Computed values

Compound	Symmetry	System	Functional	Remark	Result	expt.
Mg4BaGe3	P4/mmm	neutral Ge self-interstitial, 32-site supercell	optB88-vdW	-	density of states within about 0.4 eV of the Fermi energy 0.225 states/eV per atom	-
LaYBi	I4/mmm	Sr substituting for La, 1 in 10	r2SCAN+SOC	-	density of states within about 0.4 eV of the Fermi energy 0.893 states/eV per atom	-
Bi2SrO6	P-31m	Ba incorporated on the Sr sublattice, site fraction 1/6	optB88-vdW	doubtful: it includes the strain energy of another functional's geometry	substitutional energy 0.1 eV	-
IrGe4	P3121	Fe substituting for Ir, 1 in 6	r2SCAN+rVV10	-	substitutional energy 1.6 eV	-
Cd5Mg2Se2Te5	Cm	neutral Se on the Cd site (site 4 of 5), 42-atom host supercell, chemical potentials taken from the elemental phases	AM05	doubtful: it includes the strain energy of another functional's geometry	defect formation enthalpy ΔHf 1.9 eV	-
TaCrN	P31m	(10-10) surface, 4.4 Å film	r2SCAN+rVV10	doubtful: it includes the strain energy of another functional's geometry	E_surf 2.6 J/m2	-
ZnGdAsO(100)	P4/nmm	3.9 Å thin film	DFT-PBEsol	-	magnetic moment 1.8 Bohr magnetons per atom	-
AgRb2Cl7(010)	C2/m	6.9 Å thin film	DFT-PBEsol	-	theoretical direct gap Eg,dir 0.949 eV	-
UPS	P4/nmm	-	PBEsol+SOC	doubtful	density of states within about 0.4 eV of the Fermi energy 1.381 states/eV per atom; maximum local spin moment 1.231 Bohr magnetons; maximum absolute m_orb over all atomic sites 1.568 Bohr magnetons	ordered moment 1.6 μB (ZrSiS type, for U)
NbZr2HfTe8	P-1	-	rVV10	-	density of states within about 0.4 eV of the Fermi energy 0.484 states/eV per atom	-
Mo8WTa2	C2/m	-	SG4	-	density of states within about 0.4 eV of the Fermi energy 0.513 states/eV per atom	-
Lu4SO7	Cm	-	DFT-PBEsol	-	transverse elastic wave velocity in the polycrystal 2.400 km s⁻¹; Debye temperature from elastic constants 339.9 K	-